Crystal & Space group & Case & Theory & Remark & ΔE_f [eV] \\
\hline
Pd4Bi3 & I4/mmm, #139 & neutral palladium monovacancy (14-fold site), Pd-rich environment, 35 atoms per supercell & HSE06 & doubtful: it includes the strain energy of another functional's geometry & 0.8 \\